{"formula": "RbBiS₂", "sg": "R3̄m, #166", "xc": "r2SCAN+rVV10", "volume [Å³ per atom]": 28.3}
{"formula": "CuMgInTe₃", "sg": "Cm, #8", "xc": "HSE06 hybrid DFT", "computed band gap [eV]": 1.42}
{"formula": "Y₂InN", "sg": "P6₃/mmc, #194", "xc": "r2SCAN meta-GGA", "spin polarisation of the current, negative for the minority spin [%]": 0.00, "lowest plasma frequency of any direction [eV]": 2.05, "highest plasma frequency of any direction [eV]": 4.70, "resistivity times mean free path [10⁻¹⁶ Ω m²]": 15.7, "resistivity times mean free path, along the best axis [10⁻¹⁶ Ω m²]": 11.7, "resistivity times mean free path, along the worst axis [10⁻¹⁶ Ω m²]": 49.7}
{"formula": "SnSe₂", "sg": "P2₁/c, #14", "xc": "HSE06, with r2SCAN's spin-orbit correction", "computed band gap in the photodiode [eV]": 2.27}
{"formula": "Y₄MgS₇", "sg": "Cm, #8", "case": "element: S, site: S7", "xc": "BSE on r2SCAN", "depth of the S K edge's first peak under the conduction band by the Bethe-Salpeter equation [eV]": -3.9, "linear dichroism of the S K edge [Mb]": 0.14}
{"formula": "Rb₃TlO₃", "sg": "P2₁/c, #14", "xc": "r2SCAN+rVV10", "magnetic moment [μB per atom]": 0.00}
{"formula": "ZrFeAl", "sg": "Cmcm, #63", "xc": "r2SCAN meta-GGA", "remark": "the magnetic order is undecided", "largest atomic moment [μB]": 2.50, "magnetisation [T]": 0.00, "size of the spin polarisation at Fermi level [%]": 0.00, "lead of parallel spins over the best other order [meV per magnetic atom]": -3}
{"formula": "IrAuIn₄", "sg": "P4/mmm, #123", "xc": "Ziman's formula (on r2SCAN's electron-phonon coupling, with PBEsol's spin-orbit correction)", "rise of the phonon-limited resistivity with temperature at 300 K in r2SCAN, with any correction for spin-orbit coupling [% per K]": 0.345}
{"formula": "MgAl₂Si₂", "sg": "P3̄m1, #164", "xc": "r2SCAN, for the best-conducting or the mean polarisation", "remark": "above a zero of ε1 at 0.47 eV that is too damped to count", "energy of the lowest plasmon for the best-conducting or the mean polarisation [eV]": 15.52}
{"formula": "Li₂ZrO₃", "sg": "C2/m, #12", "xc": "r2SCAN meta-GGA", "shear modulus [GPa]": 45, "Young's modulus [GPa]": 117}
{"formula": "perovskite TbGaO₃", "xc": "HSE06 hybrid DFT", "lattice thermal conductivity along a at 300 K by the Boltzmann equation in HSE06 [W/(m K)]": 6.18, "lattice thermal conductivity along b at 300 K by the Boltzmann equation in HSE06 [W/(m K)]": 6.88, "lattice thermal conductivity along c at 300 K by the Boltzmann equation in HSE06 [W/(m K)]": 7.01, "free path beyond which half of the heat is carried at 300 K by the Boltzmann equation in HSE06 [nm]": 58.5, "mean lattice thermal conductivity with one isotope of each element at 300 K by the Boltzmann equation in HSE06 [W/(m K)]": 6.72, "share of the heat-carrying phonons' scattering that is by four-phonon collisions at 300 K by the Boltzmann equation in HSE06 [%]": 6.3}
{"formula": "Ba4Ga3Si", "sg": "Amm2", "case": "spin-orbit: if heavy", "xc": "r2SCAN meta-GGA", "phonon-limited resistivity at 300 K along the best direction [μΩ cm]": 244.00, "ratio of the highest to the lowest resistivity by direction": 2.81, "phonon-limited resistivity at 77 K by Ziman's formula in r2SCAN, with any correction for spin-orbit coupling [μΩ cm]": 69.17, "rise of the phonon-limited resistivity with temperature at 300 K in r2SCAN, with any correction for spin-orbit coupling [% per K]": 0.342, "Drude lifetime of the electrons at 300 K in r2SCAN, with any correction for spin-orbit coupling [fs]": 5.5, "plasma energy in r2SCAN, with any correction for spin-orbit coupling [eV]": 1.68}
{"formula": "YbAgSi", "sg": "P-62m", "xc": "r2SCAN meta-GGA", "formation energy [eV per atom]": -0.48}
{"formula": "(311̄)-oriented Sc₅S₇ surface", "sg": "C2/m, #12", "xc": "r2SCAN meta-GGA", "surface energy [J/m²]": 0.64}
{"formula": "Zr₅Ge₂Sb₂", "sg": "Cmce, #64", "xc": "r2SCAN+rVV10", "volume [Å³ per atom]": 21.2}
{"formula": "Sc₂Al₃", "sg": "Fdd2, #43", "xc": "r2SCAN meta-GGA", "spin polarisation of the current, negative for the minority spin [%]": 0.00, "lowest plasma frequency of any direction [eV]": 2.63, "highest plasma frequency of any direction [eV]": 3.47, "resistivity times mean free path [10⁻¹⁶ Ω m²]": 16.5, "resistivity times mean free path, along the best axis [10⁻¹⁶ Ω m²]": 14.3, "resistivity times mean free path, along the worst axis [10⁻¹⁶ Ω m²]": 23.6}
{"formula": "(101̄1)-oriented NaIn₅S₈ surface", "sg": "R3̄m, #166", "xc": "r2SCAN+rVV10", "remark": "may be polar", "surface energy [J/m²]": 1.04}
{"formula": "Sb2AsSe2", "sg": "C2/m", "xc": "G0W0@r2SCAN (with r2SCAN's spin-orbit coupling added)", "computed least direct gap by G0W0 with spin-orbit coupling [eV]": 0.51, "computed excess of the least direct gap over the band gap by G0W0 with spin-orbit coupling [eV]": 0.15}
{"formula": "ordered CuGaSe₁.₅S₀.₅", "sg": "C2, #5", "xc": "an optimally tuned hybrid (PBE-based, with a spin-orbit correction)", "computed excess of the least direct gap over the band gap, by the optimally tuned hybrid [eV]": 0.00}
{"formula": "MgIr₂Si₂", "sg": "I4/mmm, #139", "xc": "r2SCAN meta-GGA", "bulk modulus [GPa]": 179}
{"formula": "Ba₃(BO₃)As", "sg": "P6₃/mmc, #194", "xc": "r2SCAN0", "computed band gap [eV]": 3.16}
{"formula": "GeSb₂Se₄", "sg": "R3m, #160", "xc": "vdW-DF-cx", "formation energy [eV per atom]": -0.24}
{"formula": "FePtSbO6", "sg": "P-31c", "xc": "r2SCAN+U", "density [g/cm³]": 7.86, "energy above competing phases [meV/atom]": 64}
{"formula": "ordered Hf₀.₇₅Ti₀.₂₅C", "sg": "Pm3̄m, #221", "xc": "r2SCAN meta-GGA", "mean ε2 of the transitions between bands from 800 to 2500 nm": 25.1, "mean absorption of a small sphere in water from 700 to 1350 nm [μm² per μm³]": 6.5, "mean absorption of a small sphere in water from 400 to 700 nm [μm² per μm³]": 14.6}
{"formula": "K₂TiF₆", "sg": "P3̄m1, #164", "xc": "r2SCAN+U+rVV10, without spin-orbit coupling, at 300 K", "density-of-states mass of the electrons [mₑ]": 24.23, "density-of-states mass of the holes [mₑ]": 25.20}
{"formula": "CuZn₂GaTe₄", "sg": "I4̄2m, #121", "xc": "r2SCAN+rVV10", "hydrostatic piezoelectric coefficient [pC/N]": 0.0, "largest piezoelectric shear coefficient [pC/N]": 1.9, "largest coupling of a shear thickness vibration [%]": 0.1}
{"formula": "BaInSn", "sg": "P6̄m2, #187", "xc": "r2SCAN meta-GGA", "volume [Å³ per atom]": 35.5}
{"formula": "Ba₂Fe₂OS₂F₂", "sg": "I4/mmm, #139", "xc": "Boltzmann equation in r2SCAN", "remark": "without scattering by spins", "ratio of the best direction's lattice thermal conductivity to the worst's at 300 K by the Boltzmann equation in r2SCAN": 1.93, "lattice thermal conductivity in its worst direction at 300 K by the Boltzmann equation in r2SCAN [W/(m K)]": 2.01, "mean lattice thermal conductivity in r2SCAN at 300 K [W/(m K)]": 3.26}
{"formula": "U₂RhC₂", "sg": "I4/mmm, #139", "xc": "r2SCAN, at 300 K with vibrations", "volume at 300 K with vibrations by r2SCAN [Å³ per atom]": 15.33}
{"formula": "BaSnGe3O9", "sg": "P-6c2", "xc": "r2SCANh, of the electrons alone, at long wavelengths", "birefringence": 0.004, "refractive index": 1.711}
{"formula": "MgZr₂O₅", "sg": "Cmcm, #63", "xc": "a learned potential, quasi-harmonic to first order, on a structure that the potential relaxed and DFT didn't", "mean linear thermal expansion at 300 K by a learned potential [10⁻⁶/K]": 5.7, "mean linear thermal expansion from 300 to 1000 K by a learned potential [10⁻⁶/K]": 7.1, "mean Grüneisen parameter at 300 K by a learned potential": 1.12, "thermal pressure coefficient at 300 K by a learned potential [MPa/K]": 2.61, "thermal expansion along a at 300 K by a learned potential [10⁻⁶/K]": 4.0, "thermal expansion along b at 300 K by a learned potential [10⁻⁶/K]": 4.7}
{"formula": "Y₂W₂O₇", "sg": "I4₁/a, #88", "xc": "r2SCAN+U", "largest atomic moment [μB]": 0.96, "magnetisation [T]": 0.34, "lead of parallel spins over the best other order [meV per magnetic atom]": 1}